Computed values

When LuAlSi (Cmcm) is calculated with DFT (r2SCAN), the density of electronic states at ε_F is 0.26 per eV per atom.
When LaMg2AuIn (I4mm) is calculated with DFT (r2SCAN), the density of electronic states at ε_F is 0.80 per eV per atom.
We ran DFT (r2SCAN) on Ti3MnRu2Al3 (P-62m) and found that its density of electronic states at ε_F is 0.45 per eV per atom.
When BiHfSnO6 (P42nm) is calculated with DFT (r2SCAN), the density of electronic states at ε_F is 0.20 per eV per atom.
We ran DFT (r2SCAN) on CaAu6Al3 (P1) and found that its density of electronic states at ε_F is 0.34 per eV per atom.
We ran r2SCAN+rVV10 on CaLa4S5 (I4/m) and found that its density of electronic states at ε_F is 0.44 per eV per atom.
We ran DFT (r2SCAN) on TiCrIrGa (F-43m) and found that its density of electronic states at ε_F is 0.61 per eV per atom.
We ran DFT (r2SCAN) on Mg3Rh4In (R-3m) and found that its density of electronic states at ε_F is 0.42 per eV per atom.